Formula  Symmetry  Case  observed  Theory  Remark  Result
ordered W0.5Mo0.5  #65  -  -  PET-OMAD-S (machine-learned potential)  -  formation energy per atom 0.0 eV/atom
Ba2S3Sr  #164  -  -  MS2  doubtful: it includes the strain energy of another functional's geometry  formation energy per atom -2.3 eV/atom
face-centered cubic ruthenium  -  -  -  HSE12s  doubtful: it includes the strain energy of another functional's geometry  energy relative to hcp 120.5 meV per atom
In4As2NP  Cm  +3% uniaxial strain along [001], other dimensions held  -  MACE-MPA-0 (machine-learned potential)  without LO-TO splitting  ω_max(Γ) 416 1/cm
Co6Sn3TiV2  #71  at 4 GPa  -  DFT (LDA)  -  mean density of states in a window of roughly ±0.4 eV centred on EF 1.140 states/eV per atom; spin polarisation of the electronic states near the Fermi level 2.02 %; largest local magnetic moment (spin contribution) 0.868 Bohr magnetons
GaIn2N6Sc3  #10  -  -  PET-OMAD-S (machine-learned potential)  without LO-TO splitting  ω_max(Γ) 612 1/cm
δ′-NbN  P63/mmc  +0.8% uniaxial strain along [0001]  unstrained NbN (phase not stated): resistivity = 78 μΩ cm  DFT (r2SCAN)  -  ρ(300 K) 19 μΩ·cm
Cd4OTe3  #215  -  -  DFT-PBEsol  -  formation energy per atom -0.4 eV/atom
Ti2WZn  Fm-3m  -  -  DFT-PBEsol  -  formation energy per atom -0.1 eV/atom
AgAlF6Na  #5  -  -  SevenNet-l3i5 (machine-learned potential)  doubtful  G_Hill 14.44 GPa; E_VRH 38.32 GPa; polycrystalline Poisson's ratio ν (Hill average) 0.327; speed of sound (longitudinal, polycrystalline) 3.950 km/s; transverse sound velocity vt of the polycrystalline aggregate 2.003 km/s; elastic Debye temperature θD 277.8 K
RbN3  R-3m  -  -  DFT-PBEsol  doubtful  directional harmonic mean hole mass ⟨1/mh*⟩⁻¹ 2.163 m_0
Ti4Ir3RhSb4  P-43m  -  -  DFT-PBEsol  -  directional harmonic mean hole mass ⟨1/mh*⟩⁻¹ 0.611 m_0; G_Hill 66.43 GPa; E_VRH 176.2 GPa; highest zone-center phonon frequency of the computed cell 280.9 1/cm; TiRhSb–TiIrSb mixing energy (F-43m endmembers as reference) -0.033 meV per atom; polycrystalline Poisson's ratio ν (Hill average) 0.326
VF2Cl2  P2/c  at 4.5 GPa  -  HSE06+D3(BJ)  -  largest local magnetic moment (spin contribution) 0.875 Bohr magnetons
Zr3TiN4  Pmm2  -  -  DFT (r2SCAN)  -  formation energy per atom -1.8 eV/atom
BiInLu2O6  #146  -  -  DFT-PBEsol  -  directional harmonic mean hole mass ⟨1/mh*⟩⁻¹ 2.722 m_0; G_Hill 55.05 GPa; E_VRH 146.7 GPa; second-order elastic constant C11 249.3 GPa; second-order elastic constant C12 137.7 GPa
CaCu2S4Si  #121  [100] axis strained uniaxially by +1.6%  -  QSGW  -  computed bandgap 3.6 eV
MoTaW2  #12  -  -  DFT (r2SCAN)  -  volume per atom 16 A^3/atom
AgH3N3C3O3Cl  #160  -  -  DFT-PBEsol  doubtful  CBM effective mass 3.32 m_0
GaPd5Y  #123  -  -  DFT-PBEsol  -  bulk elastic modulus 148 GPa
Mo5W  #164  -  -  DFT-PBEsol  -  phonon contribution to the basal-plane electrical resistivity at room temperature 5.672 μΩ·cm; phonon resistivity ρph parallel to c at room temperature 5.561 μΩ·cm; dimensionless electron–phonon coupling λel-ph 0.399; electronic mean free path ℓ at room temperature 12.71 nm
C2Cs2MgO6  #166  -  -  AM05  doubtful: it includes the strain energy of another functional's geometry  formation energy per atom -1.8 eV/atom
Br2S2Zr  #12  (001) plane strained biaxially by -1%  -  rVV10  -  softest optical mode frequency at q = 0 (negative if unstable) 63.29 1/cm
ZnGe2  Fm-3m  -  -  RPA@r2SCAN  -  formation energy per atom 0.4 eV/atom
ordered CdS0.75Se0.125Te0.125  #160  [0001] axis strained uniaxially by -2%  -  DFT (r2SCAN)  -  strain energy per atom 2.173 meV per atom; uniaxial stress (tension positive) -1.269 GPa